Simulation summary

When the gas-phase abstraction B(CH3)3 + Br → B(CH2)(CH3)2 + HBr is calculated with ωB97X-D3(BJ), the Br-H distance (new bond, second product) is 1.42 Å, the Mayer bond order (MBO) of the newly formed Br–H bond in the second product is 0.99 and the Hirshfeld charge on Br in the second product is -0.10 e.